Calculated properties

Formula  Symmetry  Case  Theory  Remark  Result
Ta2Nb4C3  Cm, No. 8  neutral vacancy on the Nb sublattice (site 1 of 4), calculated in a cell of 27 atoms  DFT-HSE06  -  average DOS within approximately ±0.4 eV of the Fermi level 0.330 states/eV per atom
ordered CdS0.5Te0.5  I-42d, No. 122  neutral antisite Te on the S sublattice, calculated in a cell of 40 atoms  DFT-HSE06  -  mean outward NN displacement Δr around the defect 0.226 Å; largest atomic shift in the host crystal 0.228 Å
Sb2Si3S9  P63/m, No. 176  -  DFT-PBEsol  -  formation energy from the elements -0.41 eV atom⁻¹
Co4Pd3Ni3  P3m1, No. 156  -  GAM  -  average DOS within approximately ±0.4 eV of the Fermi level 1.151 states/eV per atom; spin polarisation near the Fermi level -73.51 %; largest local spin magnetic moment μ_spin 1.995 Bohr magnetons
Pt2NiCuAl6  Cm  (010) surface, 8.3 Å film  DFT-PBEsol  doubtful  average DOS within approximately ±0.2 eV of the Fermi level 0.388 states/eV per atom
Ba2HfO4  I4/mmm, No. 139  (001) facet, t_film = 20.0 Å  MACE-MPA-0 (machine-learned potential)  -  surface energy γ 0.52 J/m²
Fe4Pd5  I4/mmm, No. 139  -  MACE-MPA-0 (machine-learned potential)  -  elastic modulus C44 95.39 GPa; isotropic Poisson ratio (VRH) 0.323; longitudinal acoustic velocity (polycrystalline average) 5.041 km s⁻¹; aggregate shear-wave velocity VS 2.579 km s⁻¹; ΘD (elastic) 355.4 K
Ca4In2O  I41/amd, No. 141  (001) facet, t_film = 20.5 Å  vdW-DF-cx  doubtful: it includes the strain energy of another functional's geometry  surface energy γ 0.93 J/m²
shandite Co3Sn2S2  -  neutral vacancy on the S sublattice, calculated in a cell of 28 atoms  DFT-r2SCAN  -  mean outward NN displacement Δr around the defect -0.101 Å; largest atomic shift in the host crystal 0.142 Å
NiSbAs  Pmn21, No. 31  (010) facet, t_film = 9.8 Å  SCAN+rVV10  -  average DOS within approximately ±0.2 eV of the Fermi level 0.289 states/eV per atom
Ni7Al  Fm-3m  neutral B interstitial, 32-atom cell  r²SCAN+rVV10  -  average DOS within approximately ±0.4 eV of the Fermi level 0.875 states/eV per atom; spin polarisation near the Fermi level -58.34 %; largest local spin magnetic moment μ_spin 0.862 Bohr magnetons
Hf2ZrCo3  P4/mmm  (110) surface, 4.4 Å film  DFT-HSE06  -  average DOS within approximately ±0.2 eV of the Fermi level 0.520 states/eV per atom; spin polarisation near the Fermi level -33.77 %; largest local spin magnetic moment μ_spin 1.491 Bohr magnetons
BaZnP  C2/m, No. 12  -  BEEF-vdW  doubtful: it includes the strain energy of another functional's geometry  formation energy from the elements -0.75 eV atom⁻¹
CrPO5  P4/n, No. 85  two-dimensional crystal, 1L nanosheet  optPBE-vdW  -  theoretical bandgap 1.38 eV
Ca8Sb5Te  I-4, No. 82  As substituting for Sb (site 1 of 2), 1 of 10 replaced  DFT-PBEsol  -  substitution energy -0.19 eV
Cs2MgCl4  I4/mmm, No. 139  (001) facet, t_film = 8.4 Å  TPSS  -  ionization potential (IP) 5.71 eV
ordered Ba0.5Ca0.5Pd5  Pmmm, No. 47  -  v2-sregTM  -  average DOS within approximately ±0.4 eV of the Fermi level 0.858 states/eV per atom
SrCo2N2  I4/mcm, No. 140  (100) facet, t_film = 6.0 Å  DFT-r2SCAN  doubtful: the gap is so narrow that the bands may be crossed or inverted  theoretical minimum direct energy gap 0.060 eV
BaPdGe  P213  (001) surface, 13.5 Å film  DFT-r2SCAN  -  surface energy γ 0.91 J/m²
MgLaNi2As2  P-3m1, No. 164  (11-20) facet, t_film = 8.2 Å  DFT-HSE06  -  average DOS within approximately ±0.2 eV of the Fermi level 0.367 states/eV per atom
LuSc3H4O4Se4  Cm  -  AM05  doubtful: it includes the strain energy of another functional's geometry  mixing energy relative to LuHOSe and ScHOSe in the P21/m structure 2.897 meV/atom
Ti2Cu3Al  Cmmm, No. 65  (010) facet, t_film = 12.7 Å  AM05  -  average DOS within approximately ±0.2 eV of the Fermi level 0.916 states/eV per atom; spin polarisation near the Fermi level 5.10 %; largest local spin magnetic moment μ_spin 0.536 Bohr magnetons
CoPt3  Pm-3m  Fe substituting for Co, 1 in 8  DFT-PBEsol  -  a-axis lattice constant 3.833 Å; average distance from the dopant site to its 12 nearest neighbors 2.713 Å; relative change in mean atomic volume 0.252 %
Mn5Si3-type Zr5Si3  -  Ru substituting for Zr (8-fold site), Ru doping level: 10%  DFT (LDA)  -  average DOS within approximately ±0.4 eV of the Fermi level 0.603 states/eV per atom